| compound | symmetry | system | functional | remark | result |
|---|---|---|---|---|---|
| Rb2TlFeO4 | I-4 | - | PBEsol0 | not the ground state | largest spin moment on one atom 4.065 μB |
| Ti2WNi | Fm-3m | Mo substituting for Ti, 1 in 16 | DFT-r2SCAN | - | lattice constant a 6.148 Å; mean distance from the doped site to its 8 nearest neighbours 2.654 Å; change in volume per atom 0.071 % |